{"compound": "face-centered cubic cobalt", "system": "(111) surface, film thickness 4.1 Å", "method": "DFT (LDA)", "net magnetic moment μ [μB/atom]": 1.66}
{"compound": "MnTiSe3", "space_group": "R3m, No. 160", "system": "sheet, layer count 1", "method": "DFT (LDA)", "remark": "not the ground state", "net magnetic moment μ [μB/atom]": 0.93}